| crystal | symmetry | system | method | remark | substitution energy [eV] |
|---|---|---|---|---|---|
| Ti6Al2O | Fm-3m | W substituting for Ti, 1 in 24 | DFT-PBEsol | doubtful | 1.0 |
| CsC | Pnma | P substituting for C (6-fold site), 1 in 16 | DFT-r2SCAN | - | 0.5 |
| RbLaTl2I6 | R3 | Pb_Tl defect (site 1 of 2), 1 in 6 | rMS-RPBEl | doubtful: it includes the strain energy of another functional's geometry | 1.9 |
| Ni10Sn3 | P63/m | In_Sn defect, 1 in 6 | MACE-MPA-0 (machine-learned potential) | - | 0.3 |
| Y3SeS2 | P-3m1 | La_Y defect (next to 6 S), 1 in 12 | DFT (LDA) | - | -0.1 |
| Cd2Hg3Zn2Te7 | P1 | Li_Hg defect (site 3 of 3), 1 in 6 | DFT-HSE06 | doubtful: it includes the strain energy of another functional's geometry | -0.5 |
| rock-salt TaC | Fm-3m | Mg_Ta defect, 1 in 16 | DFT-r2SCAN | doubtful | 1.5 |
| Ti5W3C4 | R3m | Hf_W defect (site 3 of 3), 1 in 12 | SOGGA | doubtful: it includes the strain energy of another functional's geometry | -0.8 |